glycine sodium nitrate (Cc, No. 9); r2SCAN; strongest IR peak position: 2957 1/cm; intensity of the strongest IR band: 1745 km/mol; total IR intensity: 8233 km/mol; max. polar LO freq.: 3428 1/cm
iridium sesquisulfide (R-3c, No. 167), at 300 kelvin; r2SCAN; median mean free path of heat carriers: 140 nm; median speed of heat-carrying phonons: 2.7 km s⁻¹; median phonon lifetime (heat-carrying modes): 50 ps
AlSO4F (C2/c, No. 15); r2SCAN; E above hull: 0.0 meV atom⁻¹; cohesion energy: 5.06 eV atom⁻¹; crystal density: 3.08 g/cm^3
scheelite hafnium germanate; r2SCAN; single-axis r.m.s. amplitude of vibration of O at 0 K: 5.1 pm; single-axis r.m.s. amplitude of vibration of O at 300 K: 6.8 pm; single-axis r.m.s. amplitude of vibration of Ge at 0 K: 3.3 pm; single-axis r.m.s. amplitude of vibration of Ge at 300 K: 5.4 pm; single-axis r.m.s. amplitude of vibration of Hf at 0 K: 2.6 pm; single-axis r.m.s. amplitude of vibration of Hf at 300 K: 5.1 pm